## In5AsSb4 (Cm)
MACE-MPA-0+D3(BJ) (machine-learned potential) results
remark: without LO-TO splitting
highest phonon wavenumber at q = 0 (without LO–TO splitting): 207 cm^-1

## Fe2Ni3Cu (P4/mmm)
PBEsol results
remark: without LO-TO splitting
highest phonon wavenumber at q = 0 (without LO–TO splitting): 298 cm^-1